DFT results

[PBEsol on r2SCAN geometries] AlAs in F4̄3m, (110) APB, after in-plane rigid-body translation from the ideal structure, 3% tensile strain normal to the plane, including work against the constant stress (remark: not checked against measurements): fault energy per unit area = 810 mJ/m²
[rev-vdW-DF2 on r2SCAN+rVV10 geometries] one Pt adatom on freestanding perfect 1H-MoS₂ monolayer with the in-plane lattice expanded by 4% biaxially (remark: not checked against measurements; assumes that the spin changes freely): ΔE‡ for passage through the sheet, relative to the landing site = 2.16 eV
[ωB97M-V//ωB97X-D3(BJ)] Pt(C₂H₄)(CO)₂⁻ formation from gaseous Pt(C₂H₄)(CO)₃ by electron-induced dipolar dissociation with loss of CO⁺ (remark: not checked against measurements): Eth (thermochemical, 0 K) = 14.05 eV
[one-shot HSE06 on r2SCAN+rVV10 orbitals and geometries] freestanding (011)-oriented ZrO₂ thin film 8 cation layers thick, cut from the ferroelectric orthorhombic Pca2_1 phase, polar axis along c, N substituted for O on the positive face and F for O on the negative face, 1 of each per 38 Å² cell (remark: this method missed its lab check; the k-mesh can miss a band edge): depth of the bulk valence band maximum below the vacuum level of the positive polar face = 7.17 eV, ionization energy from the bulk VBM at the negative polar surface = 7.20 eV
[r2SCAN + Boltzmann transport with electron-phonon scattering] α-MoSi₂ in I4/mmm (remark: this method missed its lab check): ρa(295 K), phonon-limited = 18.1 micro-ohm cm, ρph along the c axis at 295 K = 12.2 micro-ohm cm, phonon-limited ρ (295 K, from direction-averaged σ) = 15.6 micro-ohm cm, carrier mean free path of the electrons at 295 K, as the ρλ product over the electron-phonon resistivity = 37.4 nm
[HISS + transition-state theory with a kT/h prefactor] a Si dangling bond (backed by three Si) near the interface of HfO2 on Si(001), 0.7 Å into the Si from interface 2, the lower (001) face of Si against HfO2, total charge +1, reaction: Si-H + H in a bond of the channel → bare Si + H2 (remark: one path at one site in one model; the same calculation in HSE06 missed its lab check): log10 of the zero-point-energy-corrected forward reaction frequency in Hz (s⁻¹) at 125 °C = 0.5, log10 of the zero-point-energy-corrected forward reaction frequency in Hz (s⁻¹) at 400 °C = 5.8, log10(k_rev/s⁻¹) with zero-point energy correction at 125 °C = 7.1, log10(k_rev/s⁻¹) with zero-point energy correction at 400 °C = 9.7
[RPBE//r2SCAN+rVV10] bare Cu(111), reaction HfCp2Me2 → HfC11H13* + CH3* (HfCp2Me2 = bis(cyclopentadienyl)dimethylhafnium), 0.88 nm² cell (remark: not checked against measurements): ΔE_rxn (separated reactants → adsorbed products) = 1.48 eV
[harmonic transition-state theory on r2SCAN+rVV10//rev-vdW-DF2] the reaction BHCl2* → BCl2* + H* on Co(0001) (remark: the same calculation in rev-vdW-DF2 missed its lab check on barriers): log10 of the forward rate constant in s⁻¹ at 200 °C = 11.0, log10 of the forward rate constant in s⁻¹ at 300 °C = 11.5, log10 of the forward rate constant in s⁻¹ at 400 °C = 11.8, base-10 logarithm of the per-site reverse rate constant in s⁻¹ at 300 °C and unit coverages = 12.7, common logarithm of the reaction probability per molecule striking the surface from the gas at 300 °C = 0.0